{"compound": "GaAl6NP6", "space_group": "Cm, #8", "method": "LDA", "calculated widest gap near the Fermi level [eV]": 0.898, "calculated gap between filled and empty levels [eV]": 0.898}
{"compound": "YMnCrSi2", "space_group": "I-4m2, #119", "method": "v2-sregTM", "density of states within about 0.4 eV of the Fermi level [states/eV per atom]": 0.695, "spin polarisation near the Fermi level [%]": 15.16, "largest spin moment on one atom [μB]": 2.585}
{"compound": "AuSn2", "space_group": "C2/c, #15", "system": "(001) face, film thickness 4.3 Å", "method": "r²SCAN", "mean distance to the nearest neighbour [Å]": 2.760, "distance between the film's outermost nuclei [Å]": 3.153, "shortest distance between two atoms [Å]": 2.724}
{"compound": "molybdenite (MoS2)", "space_group": "P63/mmc, #194", "system": "La replacing Mo (La_Mo), substitution level 1/8", "method": "r²SCAN+D3(BJ)", "remark": "doubtful", "net spin moment of the cell [μB]": 2.875, "largest spin moment on one atom [μB]": 0.452}
{"compound": "Sc4Au3In", "space_group": "R-3m", "method": "r²SCAN", "lattice constant a [Å]": 4.840, "lattice constant c [Å]": 23.75, "density [g/cm³]": 9.155, "mean distance to the nearest neighbour [Å]": 2.885, "shortest distance between two atoms [Å]": 2.825}
{"compound": "ScAgTiS4", "space_group": "Imma", "system": "Sb substituting for Ti, 1 in 4", "method": "HSE06", "remark": "doubtful: it includes the strain energy of another functional's geometry", "substitution energy [eV]": 3.87}
{"compound": "Sr2AlBiO6", "space_group": "I4/m, #87", "system": "(100) face, film thickness 11.1 Å", "method": "HISS", "calculated smallest direct gap [eV]": 2.435}
{"compound": "GeSi3C", "space_group": "R3m", "system": "Co substituting for Si (site 3 of 6), 1 in 18", "method": "HSE06", "substitution energy [eV]": 0.74}
{"compound": "Zr3NbC4", "space_group": "Cmmm, #65", "system": "Mn replacing Zr (Mn_Zr) (site 1 of 2), substitution level 1/12", "method": "GGA-PBEsol", "substitution energy [eV]": 4.16}
{"compound": "Pb3SSe2", "space_group": "C2/c", "method": "r²SCAN", "remark": "doubtful", "hole mass (harmonic mean over directions) [m_e]": 0.141}
{"compound": "Ta5Mo2", "space_group": "R-3m, #166", "method": "PET-OMAD-S (machine-learned potential)", "elastic constant C44 [GPa]": 56.42, "Poisson's ratio (Hill average)": 0.383}
{"compound": "Au2GaTe3", "space_group": "Cc, #9", "method": "GGA-PBEsol", "lowest optical phonon at the zone centre (negative if imaginary) [cm⁻¹]": 25.31}
{"compound": "ScHfZr2", "space_group": "P4/mmm, #123", "system": "neutral antisite Sc on the Hf sublattice (Sc_Hf), 32-atom supercell, elemental reference states", "method": "vdW-DF-cx", "remark": "doubtful: it includes the strain energy of another functional's geometry", "defect formation energy [eV]": -0.18}
{"compound": "MgSO4", "space_group": "I-4", "system": "(100) surface, 5.2 Å film", "method": "HSEsol", "calculated smallest direct gap [eV]": 7.343}
{"compound": "Zn4InPbSi2As8", "space_group": "Amm2", "method": "r²SCAN", "density [g/cm³]": 5.472, "mean distance to the nearest neighbour [Å]": 2.423, "lattice constant a [Å]": 8.112, "lattice constant b [Å]": 8.137, "lattice constant c [Å]": 11.39, "mean distance from In to its 4 nearest neighbours [Å]": 2.636}
{"compound": "HfPt2S3Se3", "space_group": "Cm", "method": "r²SCAN+rVV10", "mean electron mass [m_e]": 0.47}